Simulation summary

Formula  Space group  Case  Functional  Remark  Mean nearest-neighbor separation [Å]  Film thickness t from the outermost nuclear positions [Å]  Shortest interatomic distance d_min [Å]
As1 Ga1 In1 N1  No. 160  (112̄0) slab, 9.3-Å-thick slab  DFT (r2SCAN)  -  2.128  8.974  1.855
Ba1 Ga1 Pd2  No. 166  (112̄0) slab, 6.6-Å-thick slab  DFT (r2SCAN)  -  2.695  4.834  2.515
Al1 Cu2  No. 164  (101̄0) slab, 3.6-Å-thick slab  DFT (r2SCAN)  -  2.400  2.647  2.340
Ca2MgO3  Immm  (010) surface, 11.6 Å film  hybrid DFT (HSE06)  -  2.232  9.396  2.167
ordered Cd₀.₂Hg₀.₄Zn₀.₄Se  No. 160  (112̄0) slab, 6.3-Å-thick slab  hybrid DFT (HSE06)  -  2.515  4.745  2.400
Co1 Ni1 Si2  No. 26  (010) slab, 11.5-Å-thick slab  DFT (r2SCAN)  -  2.235  10.57  2.190
Ru2IrSi3  P4/mmm  (101) surface, 11.2 Å film  DFT (r2SCAN)  -  2.433  10.26  2.350
Co2 Mg3 Y2  No. 65  (100) slab, 7.4-Å-thick slab  DFT-PBEsol  -  2.630  5.677  2.206
Ag4 Au1 In1  No. 65  (010) slab, 12.5-Å-thick slab  DFT (r2SCAN)  -  2.912  10.47  2.885
Fe1 Ga1 Mn1 Ni1  No. 216  (110) slab, 6.0-Å-thick slab  DFT-PBEsol  doubtful  2.401  4.383  2.356
As1 Ba2 Bi1 Cd1  No. 36  (100) slab, 9.4-Å-thick slab  hybrid DFT (HSE06)  -  2.953  7.312  2.633
Au2 In1 Mg3  No. 123  (101) slab, 9.4-Å-thick slab  DFT (r2SCAN)  -  2.802  7.912  2.682
Co1 Rh1  No. 141  (110) slab, 7.7-Å-thick slab  DFT (r2SCAN)  -  2.486  6.208  2.438
Sc3Sb2Te  C2/m  (100) surface, 14.5 Å film  DFT (r2SCAN)  -  2.876  12.10  2.791
Au3 Ca1 Sn3  No. 11  (110) slab, 8.0-Å-thick slab  DFT (r2SCAN)  -  2.788  7.711  2.720
Fe2 Mn1 Ni2  No. 123  (110) slab, 3.5-Å-thick slab  DFT (r2SCAN)  -  2.429  2.168  2.382